{"compound": "Zr3CO4", "space_group": "Cmcm", "method": "r2SCAN+rVV10", "average volume per atom [Å³/atom]": 14.4}
{"compound": "CuAu2TiSe4", "space_group": "P-42m", "method": "r2SCAN+rVV10", "ΔEf [eV per atom]": -0.46}
{"compound": "LaYIn4", "space_group": "Amm2", "method": "r2SCAN", "ΔEf [eV per atom]": -0.58}
{"compound": "AcAs", "space_group": "Fm-3m", "method": "r2SCAN+rVV10", "theoretical density [g cm⁻³]": 7.59, "E_coh [eV per atom]": 5.23}
{"compound": "MnFeAl2", "space_group": "I4/mmm", "system": "double counting: fixed, bands: pbesol, kelvin: 600", "method": "PBEsol+DMFT at 600 K with a fixed double counting", "magnetic-ion character at the poorer band edge in DMFT, set to 0 if gapless or if a wide band determines the gap [%]": 0.00}
{"compound": "(02-21)-oriented Ac3BiS3 surface", "space_group": "R3c", "method": "r2SCAN+rVV10", "remark": "may be polar", "surface energy σ [J/m2]": 0.96}
{"compound": "ErFe3N4", "space_group": "Amm2", "method": "r2SCAN", "theoretical density [g cm⁻³]": 6.79, "decomposition energy ΔEd (compound minus competing phases) [meV per atom]": 82, "N(EF) [per eV per atom]": 0.06}
{"compound": "Co2Pd7Te6", "space_group": "C2", "method": "r2SCAN", "modulus of rigidity [GPa]": 30, "Young modulus [GPa]": 81}
{"compound": "CaCuGe2O6", "space_group": "C2/c", "method": "r2SCAN+U", "maximum local magnetic moment [μ_B]": 0.76, "magnetic polarization J [T]": 0.00, "energy of the lowest non-ferromagnetic order relative to the ferromagnetic state [meV per magnetic atom]": -4}
{"compound": "NiPd2O3", "space_group": "Cccm", "method": "r2SCAN+U", "theoretical density [g cm⁻³]": 7.39, "decomposition energy ΔEd (compound minus competing phases) [meV per atom]": 52}
{"compound": "K5TiVOF12", "space_group": "Cm", "method": "r2SCAN", "theoretical density [g cm⁻³]": 2.66, "decomposition energy ΔEd (compound minus competing phases) [meV per atom]": 28, "E_coh [eV per atom]": 4.58}
{"compound": "CoBeB", "space_group": "Cc", "method": "r2SCAN", "K0 [GPa]": 246}